crystal, system, functional, remark, ¹⁷O QCC (C_Q) [MHz]
amorphous InGaZnO4 (cooled at 3 K/ps), "O atom (bonded to 1 In and 3 Zn at 1.96 to 2.11 Å), defect-free, quenched sample 3", r2SCAN with semicore states, such values missed their lab check; a learned potential made the glass, -2.82